DFT results

We ran HSE06-D3(BJ)//r2SCAN+rVV10 on the etch step (*Ge)(*GeH)2GeI + I2(g) → (*Ge)(*GeH)GeI2 + *GeHI (I2 breaking the Ge-Ge chain bond) on Ge(110) capped by a monolayer of H, one on each topmost Ge (lateral cell area of 1.36 nm²) (remark: not checked against measurements; a ligand bridges two atoms, which the equation doesn't show; other bonds change too) and found that its ΔE from the separated reactants to the product is 0.81 eV. When wurtzite Zn0.67Mg0.33O with Sr on 16.7% of the cation sites (stress-free, one quasi-random Zn24Mg16Sr8O48 cell, lowest unconstrained path found for polarization reversal in 48 formula units) is calculated with HSE06 on r2SCAN+rVV10 geometries, the computed Eg (at the transition state) is 3.45 eV. When an O atom (bonded to 3 Ga; 3.29 Å from the defect) at interstitial H (charge -1; as a hydroxyl; nearest metals Ga at 2.5 Å, Ga at 2.5 Å, Ga at 2.8 Å, Ga at 2.9 Å and Ga at 3.1 Å) in amorphous Ga2O3 (a-Ga2O3) is calculated with HSE06 on r2SCAN geometries (remark: such values missed their lab check; a learned potential made the glass; metals trap two of the electrons), the ¹⁷O C_Q is 6.01 MHz. We ran r2SCAN meta-GGA on rhenium impurity atoms dissolved in ruthenium monosilicide (RuSi) in Pm-3m (Δμi ≤ 0 and vacancy E_f ≥ 0 as the only bounds on the rich limits, no limits from other compounds) (remark: not checked against measurements) and found that its activation energy for interstitial diffusion at equilibrium under Ru-rich conditions, referenced to the most stable site is 9.55 eV and its activation energy for interstitial diffusion at equilibrium under Si-rich conditions, referenced to the most stable site is 9.82 eV.